DFT results

rhombohedral CoPd [R$\bar{3}$m], (11$\bar{2}$0) slab, 8.0-Å-thick slab | CHGNet 0.3.0 (machine-learned potential) | surface energy σ 1.2 J/m^2
B2NP [P3m1], (11-20) surface, 7.2 Å film | DFT (PBE) | theoretical band gap E$_{g}$ 1.0 eV